Calculated properties

[HSE06+D3(BJ)] LaI3 (space group Cmcm) (remark: doubtful: it includes the strain energy of another functional's geometry): ΔH_f = -2.12 eV per atom [expt.: formation enthalpy = -700.9 kJ/mol (PuBr3 type)]